{"formula": "rock-salt MgO with 4 Y for Mg and 2 Mg vacancies per 16 formula units", "case": "most stable configuration found, fully relaxed cell, C2 symmetry", "xc": "PBEsol", "remark": "not checked against measurements", "lowest zone-centre optical mode frequency (30-atom cell, LO–TO splitting neglected) [cm^-1]": 98, "frequency of the hardest optical Γ mode in the 30-atom cell with no LO-TO correction [cm^-1]": 677}